Calculated properties

1. Co6Hf2ZrSi6 in C2/m, neutral Co-on-Si antisite defect (site 1 of 3), 30-atom cell: r2SCAN meta-GGA electronic DOS in a window of about ±0.4 eV centered on the Fermi energy 0.523 states/eV per atom
2. Sc2CoSi2 in P4/mbm, neutral Co-on-Si antisite defect, 30-atom cell, from the pure elements: SevenNet-0 (machine-learned potential) E_f 1.65 eV